Simulation summary

With HSE06, we obtain for the O_{i}–Ge_{Si} center in quartz (silicon(IV) oxide) (P3221, No. 154) (charge +1, spin 1/2, about C1 symmetry, nucleus: O with 1 O at 1.31 Å and 1 Si at 1.76 Å, part of the defect, 1.31 Å from the atom with the most spin) an isotropic part of the ¹⁷O hyperfine tensor of -45.5 MHz, a ¹⁷O dipolar hyperfine coupling T (A∥ = a_iso + 2T) of -81.6 MHz, a ¹⁷O quadrupolar coupling constant C_Q of -13.4 MHz, a quadrupole asymmetry parameter of 0.77, a spin density integrated over the atom's Voronoi cell of 0.446 electrons and a spin-up minus spin-down s occupation in the atom's PAW sphere of 0.008 electrons.

With DD-PBE0 on HSE06 geometries, we obtain for the Ni_{Hf} defect in monoclinic hafnium dioxide (charge +2, spin 1, about C1 symmetry, nucleus: O with 1 Ni at 2.01 Å and 3 Hf at 2.19 to 2.58 Å, 2.96 Å from the atom with the most spin) (remark: a lower, rearranged state exists) an isotropic part of the ¹⁷O hyperfine tensor of -7.63 MHz, a ¹⁷O dipolar hyperfine coupling T (A∥ = a_iso + 2T) of -6.62 MHz, a ¹⁷O quadrupolar coupling constant C_Q of -5.45 MHz and a spin density integrated over the atom's Voronoi cell of 0.088 electrons.